Calculations on a Si vacancy with added 4 H near the interface of nitrided SiO2 on 4H-SiC(11-20) (d = 2.2 Å into 4H-SiC from interface 1) with r2SCAN meta-GGA (remark: one site in one model; a nearby site is lower; a lower state of another sort isn't counted; not checked against measurements) yield a binding energy (positive if bound) relative to 4 free H atoms (Fermi level at the CBM of 4H-SiC) of 14.23 eV.